Simulation summary

DFT (PBEsol) gives ordered Cd0.5Hg0.5Te in P3m1 (periodic 2/2 multilayer) a B_0 of 41 GPa.
SevenNet-l3i5 (machine-learned potential) predicts that Zr3N in R-3c has a B_0 of 136 GPa.
SevenNet-l3i5 (machine-learned potential) gives CaYPd4Si2P2 in Pmn21 (periodic 2/2 multilayer) a B_0 of 125 GPa.
DFT (PBEsol) gives TiCdMg2 in P4/mmm a B_0 of 66 GPa.
r2SCAN meta-GGA predicts that CsRbCd2Sb2 in P4mm has a B_0 of 19 GPa.
SevenNet-0 (machine-learned potential) predicts that Zr3Ru2Ir in P4/mmm has a B_0 of 185 GPa.
PET-OMat-S (machine-learned potential) predicts that V3Mo3RhGa in R-3 (periodic 2/2 multilayer) has a B_0 of 203 GPa.
PET-OMAD-S (machine-learned potential) predicts that ZnCdTaN3 in Cm (periodic 1/1 multilayer) has a B_0 of 135 GPa.